DFT results

| Compound | Symmetry | Case | Theory | Remark | Formation enthalpy [eV] |
|---|---|---|---|---|---|
| Li₄SrBi₂ | R-3m, No. 166 | neutral Li-site vacancy (6-fold site), 49-atom cell, from the pure elements | r2SCAN+rVV10 | - | 1.39 |
| CsNa₂P | Pmmn, No. 59 | neutral Na self-interstitial, 32-atom cell, from the pure elements | LDA | doubtful: it includes the strain energy of another functional's geometry | 0.97 |
| IrZnIn2 | P63/mmc | neutral Ir-on-In antisite, 32-atom cell, from the pure elements | r²SCAN | - | 0.49 |
| Co₃GaAl₃ | R-3m, No. 166 | neutral Al antisite on the Ga site, 28-atom cell, from the pure elements | PBEsol | - | -0.32 |
| La₂Ni₂Ga | Cmmm, No. 65 | neutral Ni-site vacancy, 30-atom cell, from the pure elements | r²SCAN | - | 0.49 |
| TiMnGaC | P-6m2, No. 187 | neutral C-site vacancy, 32-atom cell, from the pure elements | PET-OMat-S (machine-learned potential) | - | 2.26 |
| Ta₃NbO₁₀ | P1, No. 1 | neutral Ta-site vacancy (site 1 of 3), 28-atom cell, from the pure elements | LAK | doubtful: it includes the strain energy of another functional's geometry | 14.68 |
| Ba4SrSn3O12 | Im-3m | neutral Ba interstitial, 40-atom cell, from the pure elements | r²SCAN | - | -0.09 |
| FrBrCl₃ | P1, No. 1 | neutral Br antisite on the Cl site (site 4 of 6), 30-atom cell, from the pure elements | PET-MAD-S 1.6 (machine-learned potential) | - | -0.08 |
| Au2In3Sn | P-4m2 | neutral In vacancy (site 1 of 3), 24-atom cell, from the pure elements | r²SCAN | doubtful | 0.65 |
| Zr₂SnPtSe₈ | P3m1, No. 156 | neutral Se self-interstitial, 36-atom cell, from the pure elements | HSE06+D3(BJ) | doubtful: it includes the strain energy of another functional's geometry | 1.14 |
| Ca₂Cu₃ZnGe₄ | P-4m2, No. 115 | neutral Ca antisite on the Cu site (4-fold site), 30-atom cell, from the pure elements | r²SCAN | - | 0.80 |